Calculated properties

r²SCAN with HSE06 band edges gives interstitial Mo (Mo(i)) in zinc-blende boron monophosphide in F-43m, #216 (remark: a lower state may be missing; such peaks were too low in GaN) a PL peak position for radiative electron capture by the +1 charge state of 1.01 eV.
r²SCAN with HSE06 band edges gives Li on a lattice site (LiSi) in diamond cubic elemental silicon in Fd-3m, #227 (remark: such peaks were too low in GaN) an emission peak energy for radiative hole capture in charge state -1 of 0.61 eV.